Calculated properties

1. K2NiF4-type Cs2CdCl4 (I4/mmm): r2SCAN+rVV10 net magnetic moment 0.0 μB/atom
2. HO–Si(O)(O)–O–Si–OH dimers at +1% strain: VASP (PBE, half hole) O 1s shift 1.62 eV, Si 2p shift of the left atom 3.90 eV, Si 2p shift of the right atom 1.81 eV
3. crystal of WSe2 grown at anion share 0.85 and a temperature of 1000 °C, with tantalum doping of 10^20.7 per cm³: VASP (PBEsol with hybrid band edges) (remark: an upper limit) log10 of the compensating charge per cm³ 12
4. LuSi (Cmcm, no. 63), (0 1 0) surface: DFT-PBE work function 2.6 eV
5. NbTcO6 (R3): r2SCAN+rVV10 formation energy -2.0 eV/atom
6. CuScO2 doped to 10^20.07 cm⁻³ with magnesium, grown at 1100 °C in 10^−2 bar of hydrogen with anion and copper shares of 0.53 and 1 respectively, and subsequently annealed at 775 °C: HSE06 with PBEsol spin-orbit and vibrational shifts (remark: hydrogen from H2 or its compound with the anion, whichever gives it the lower chemical potential) acceptor level 0.256 eV
7. RaPdAs (P213, no. 198), (2 1 0) surface: DFT-r2SCAN work function 2.9 eV
8. BiCuO2 (R-3m, no. 166): DFT-r2SCAN density 7.35 g/cm³, energy above competing phases 141 meV/atom, cohesive energy 3.84 eV/atom
9. Ca2PCl (I41/amd, no. 141): r2SCAN+rVV10 volume 25 Å³/atom
10. Cs2Sn2O3 (I213, no. 199): DFT-r2SCAN net magnetic moment 0.0 μB/atom
11. LaRh (Cmcm, no. 63): r2SCAN+rVV10 formation energy -0.7 eV/atom; vs experiment: formation enthalpy -113 kJ/mol (298 K, high temperature calorimetry)
12. ZrN/HfO2 (2.3 nm)/SiO2 (0.7 nm) gate stack with 1 Ti and 1 Zr in the cap plane, 3 vacancies in the oxygen plane and 4 vacancies in the contact plane: VASP (PBE) threshold voltage 0.0873 V, channel charge 8.79 10¹²/cm², effective work function 4.30 eV